Simulation summary

We ran r2SCAN on Zr3ScN4 [#221] and found that its spin polarisation of the current, negative for the minority spin is 0.00 %, its lowest plasma frequency of any direction is 7.64 eV, its highest plasma frequency of any direction is 7.64 eV, its resistivity times mean free path is 8.5 10⁻¹⁶ Ω m², its resistivity times mean free path, along the best axis is 8.5 10⁻¹⁶ Ω m² and its resistivity times mean free path, along the worst axis is 8.5 10⁻¹⁶ Ω m².
When Bi3Ag [#44] is calculated with r2SCAN+rVV10, the spin polarisation of the current, negative for the minority spin is 0.00 %, the root-mean-square Fermi velocity is 9.45 10⁵ m/s, the lowest plasma frequency of any direction is 4.88 eV, the resistivity times mean free path is 14.1 10⁻¹⁶ Ω m², the resistivity times mean free path, along the best axis is 10.3 10⁻¹⁶ Ω m² and the resistivity times mean free path, along the worst axis is 19.7 10⁻¹⁶ Ω m².